DFT results

Formula	Space group	Case	Method	Result
tetragonal PtCd₃	I4/mmm	-	HSE	enthalpy of formation -0.30 eV/atom
HfPtSe2Te2	C2/m	-	rev-vdW-DF2	enthalpy of formation -0.66 eV/atom
rhombohedral Ru₂PtAl₄	R3̄m	-	MACE-MPA-0 (machine-learned potential)	lowest zone-center optical phonon frequency (negative if imaginary) 121.5 cm^-1
rhombohedral ordered Si₀.₅Ge₀.₁Sn₀.₄	R3m	-	r²SCAN	N(E) within ~0.2 eV of E_F 0.020 states/eV per atom
Fe2P-type Pd₂Si	-	-1.5% axial strain in the [112̄0] direction	HSE	N(E) within ~0.2 eV of E_F 0.165 states/eV per atom; total energy per atom referenced to zero strain 1.123 meV/atom; tension-positive uniaxial stress -1.702 GPa
trigonal Sn₃Ge₂Si₇	P3m1	biaxially strained by -2% in the (112̄0) plane	HISS+SOC	theoretical smallest direct gap 0.816 eV
orthorhombic MnCr₅	Cmmm	-	SevenNet-l3i5 (machine-learned potential)	bulk modulus B 220 GPa
triclinic C₄I₄S₃	P1̄	-	rVV10	lowest zone-center optical phonon frequency (negative if imaginary) 18.43 cm^-1